Computed values

According to GLLB-SC, ferroelectric LiNbO3 (space group #161) ((0001) biaxial strain, ε = -2%) has a calculated energy band gap of 6.10 eV. In the lab, unstrained LiNbO3 (trigonal, R3c) shows a band gap of 4.2 eV (single crystal).

According to HISS, MnCd3Se4 (space group #111) (at the lattice parameters of MnHg3Se4) has a maximum local spin moment of 4.614 μB.

At the PBEsol+DMFT level, Nb4SiC2Sb (space group #187) shows a calculated energy band gap of 0.00 eV.

At the DFT (LDA) level, RbPS3 (space group #71) shows a calculated min. direct gap of 1.557 eV.

At the DFT-PBEsol level, LiBiSSe (space group #160) shows a min. optical phonon freq. at Γ (imag. as negative) of 77.05 cm⁻¹.

According to AM05, CrSi2 (space group #70) has a formation energy from the elements of -0.49 eV per atom. Experimentally, CrSi2 (C40, P6222) has a formation enthalpy of -24 kcal/mol, or -0.347 eV/atom.

According to DFT-PBEsol, K2SBr6 (space group #225) has a formation energy from the elements of -0.97 eV per atom.

According to DFT-PBEsol, Cs2PoI6 (space group #87) (+4.5% (001) biaxial strain, out-of-plane dimension fixed) has a strain energy per atom of 10.95 meV atom⁻¹ and a half-trace of the in-plane stress tensor (compression negative) of 0.733 GPa.

At the PET-OMat-S (machine-learned potential) level, Ti3Zn (space group #139) shows a formation energy from the elements of -0.12 eV per atom.

According to optPBE-vdW, AlB2-type MnB2 has a magnetization M of 0.00 μ_B/atom. When it is measured, the saturation moment per atom is 0.0833 μB (AlB2 type, bulk magnetic measurements).

According to WC, Ba2PtAgN (space group P4/mmm) has a formation energy from the elements of -0.65 eV per atom.

According to DFT-PBEsol, Mg2RuPtCu4 (space group #139) has a formation energy from the elements of -0.09 eV per atom.

At the rev-vdW-DF2 level, Lu3ScZn2In2 (space group #107) (remark: doubtful: it includes the strain energy of another functional's geometry) shows a formation energy from the elements of -0.40 eV per atom.

At the PBEsol+DMFT level, L12 Pd3Sn ((111) biaxial strain, ε = -1.5%) shows a long-time d-shell moment in the paramagnet (maximum over sites) of 0.018 μB, a maximum instantaneous local moment of a d shell of 0.673 μB and a quasi-particle mass in units of the bare band mass of 1.026.

At the r²SCAN+D3(BJ)-ATM level, B3AlPSb3 (space group #160) shows an atomic volume of 18.6 Å3/atom.

According to rVV10, W3Se2Te4 (space group P-6m2) (-2.4% uniaxial strain along [0001]) (remark: without LO-TO splitting) has a highest phonon wavenumber at q = 0 (without LO–TO splitting) of 273 cm⁻¹.

According to r²SCAN+D3(BJ)+SOC, Ba4BiAsO8 (space group #65) (+1.5% strain along [100], no Poisson relaxation) has a strain energy per atom of 1.956 meV atom⁻¹ and a longitudinal stress in uniaxial tension (+) or compression (−) of 2.473 GPa.

At the DFT-HSE06 level, Pb3CdS2Se2 (space group R3m) (-4.5% uniaxial strain along [11-20], other dimensions held) shows a calculated energy band gap of 0.67 eV.

At the DFT-r2SCAN level, Ti4GaSi (space group #97) shows a ρ_ph(300 K) in the ab plane of 51.11 μΩ cm, a 300 K lattice-scattering resistivity along c of 19.39 μΩ cm, an e-ph coupling constant of 0.340 and an electron MFP at room temperature of 4.379 nm.

According to BLYP, PtCu3 (space group Pm-3m) (+3% uniaxial strain along [110]) has a density of states N(E) averaged over approximately E_F ± 0.2 eV of 0.415 states/eV per atom, a Fermi-surface average of v_F of 6.293 10⁵ m/s, a strain energy per atom of 3.983 meV atom⁻¹ and a longitudinal stress in uniaxial tension (+) or compression (−) of 2.722 GPa.

At the HISS+SOC level, La2Rh2Sb (space group #71) shows a density of states N(E) averaged over approximately E_F ± 0.2 eV of 0.357 states/eV per atom.

According to DFT-r2SCAN, YZnSn2 (space group #129) (+1% (001) biaxial strain, out-of-plane dimension fixed) has a calculated energy band gap of 0.00 eV.

At the PET-OMat-S (machine-learned potential) level, GaAl2N2P (space group Cm) (+1.2% biaxial strain in the (100) plane) shows a strain energy per atom of 3.487 meV atom⁻¹ and a half-trace of the in-plane stress tensor (compression negative) of 3.298 GPa.

According to DFT (LDA), BaBi2S6 (space group #162) has a formation energy from the elements of -0.39 eV per atom.